Calculated properties

1. hexagonal Ru4SiPb (No. 187): PBE DOS near EF (about ±0.2 eV) 1.390 states/eV per atom, spin polarisation in the vicinity of the Fermi level -30.23 %, max. atomic spin moment ms 0.620 Bohr magnetons
2. α-PbO2-type tin dioxide (No. 60), uniaxially strained by -2.25% along [100], zero transverse strain: rigid-ion Morse (force field) total energy per atom referenced to zero strain 5.647 meV/atom, σ_uniaxial (tensile > 0) -6.867 GPa
3. orthorhombic SnGe3O8 (No. 65), under uniaxial strain of +2.4% in the [010] direction: GLLB-SC calculated smallest direct gap 2.925 eV
4. tetragonal MgSn2ZnO4 (No. 129), external pressure of 4 GPa: PBE+D3(BJ) average electron effective mass 0.57 mₑ
5. zinc blende cadmium telluride (No. 216): B3LYP calculated band gap Eg 1.66 eV [measured: band gap = 1.47 eV (direct)]
6. β-silicon nitride: HSE06 calculated band gap Eg 5.78 eV [measured: Si3N4 (amorphous): band gap = 5.0 eV (stoichiometric)]
7. monoclinic Mg2CdZn3O6 (No. 8), under uniaxial strain of -2.25% in the [001] direction: PBEsol total energy per atom referenced to zero strain 1.851 meV/atom, σ_uniaxial (tensile > 0) -2.107 GPa
8. cubic niobium phosphide (No. 216): PET-OMAD-S (machine-learned potential) V/N 21.1 Å^3/atom
9. orthorhombic Mg2Cd3Hg3Te8 (No. 16): HSE06@PBE calculated smallest direct gap 1.190 eV
10. trigonal PtSSe (No. 156), 60% unlike-species pairs, P3m1 ordering: LDA DOS near EF (about ±0.4 eV) 0.213 states/eV per atom
11. cubic FeCoZnSi (No. 216), external pressure of 9 GPa: BLYP V/N 12.0 Å^3/atom
12. orthorhombic Mg3Ge2O7 (No. 36): MACE-MPA-0 (machine-learned potential) bulk elastic modulus 166 GPa
13. cubic perovskite lead titanate, external pressure of 12 GPa: WC (remark: doubtful) average electron effective mass 0.62 mₑ
14. MoO2, sheet, +1% biaxial strain in its plane: RPBE valence band maximum below the vacuum level 6.50 eV
15. K2PtCl6-type Rb2WCl6: PBEsol density 3.959 g/cm³, average nearest-neighbor distance ⟨dNN⟩ 2.610 Å, cell parameter a 9.838 Å, average Rb-site bond length (12 nearest neighbors) 3.480 Å [measured: a = 10 Å (K2PtCl6 type, X-ray powder diffraction)]
16. hexagonal Nb5CN4 (No. 187), external pressure of 3 GPa: MACE-MPA-0 (machine-learned potential) V/N 11.0 Å^3/atom
17. LiNiO2 (P4/mmm), +0.75% biaxial strain in the (110) plane: SevenNet-0 (machine-learned potential) V/N 8.5 Å^3/atom
18. trigonal BeNiO2 (No. 156): SevenNet-0 (machine-learned potential) elastic stiffness c11 167.1 GPa, elastic stiffness c12 70.75 GPa, elastic stiffness c13 80.93 GPa, elastic stiffness c33 205.0 GPa, elastic stiffness c44 -26.35 GPa
19. monoclinic La2Lu2N3F3 (No. 6): PBEsol E_f -2.54 eV atom⁻¹
20. hexagonal BaVSe3, ferromagnetic: MS2 net magnetic moment μ 0.21 Bohr magnetons per atom
21. rhombohedral CoPdSi2Ge2 (No. 166): PBEsol density 6.753 g/cm³, average nearest-neighbor distance ⟨dNN⟩ 2.366 Å, cell parameter a 3.885 Å, cell length c 20.70 Å, average Pd-site bond length (8 nearest neighbors) 2.563 Å
22. orthorhombic HfTiSi4 (No. 38), -0.5% equibiaxial strain in (010): PBE V/N 15.3 Å^3/atom
23. trigonal Ga2S2Se (No. 164): PBE+D3(BJ) cell parameter a 3.681 Å, cell length c 9.577 Å, density 4.175 g/cm³, average nearest-neighbor distance ⟨dNN⟩ 2.319 Å
24. cubic manganese (No. 229): RPBE (remark: not the ground state; doubtful: the cell isn't fully relaxed) bulk elastic modulus 244 GPa [measured: Mn (cubic, I-43m): bulk modulus = 125 GPa (293 K, adiabatic)]
25. trigonal CuCdInO3 (No. 156), external pressure of 20 GPa: PBEsol+D3 calculated band gap Eg 0.00 eV
26. MnSSe, atomically thin sheet: PBE DOS near EF (about ±0.2 eV) 0.335 states/eV per atom, spin polarisation in the vicinity of the Fermi level -34.52 %, max. atomic spin moment ms 2.857 Bohr magnetons
27. tetragonal InH2F (No. 123): HSE06 calculated band gap Eg 0.00 eV
28. tetragonal PbAl2ZrO6 (No. 123): SCAN polycrystalline shear modulus in the Voigt-Reuss-Hill approximation 142.1 GPa, Hill Young's modulus EH 351.3 GPa, elastic stiffness c11 394.8 GPa, elastic stiffness c12 157.1 GPa, elastic stiffness c13 129.8 GPa
29. monoclinic MgSnO2 (No. 6): HSE06@PBE calculated smallest direct gap 2.902 eV
30. orthorhombic AlB2P2As (No. 44), under uniaxial strain of -1% in the [010] direction: PBEsol V/N 14.8 Å^3/atom
31. trigonal SnSiGe2 (No. 156): LDA V/N 24.1 Å^3/atom
32. tin monoxide, atomically thin sheet, uniaxial strain εxx = -0.5%, x ∥ shortest lattice vector: SevenNet-l3i5 (machine-learned potential) total energy per atom referenced to zero strain 0.016 meV/atom, uniaxial stress as force per unit width (positive for tension) -0.029 N/m